O adsorbed on clean InP(110), coverage 2.0 nm⁻², 1.47 nm² cell by r2SCAN+rVV10 (remark: a rebuilt layer, which a real surface needn't reach; from a provisional projection) -> baseline mean ICOHP per surviving In–P back bond, prior to modification, surface In that goes on to bond 2 added O -4.81 eV, mean ICOHP of the intact In–P back bonds after modification, for surface In bonded to 2 added O -4.54 eV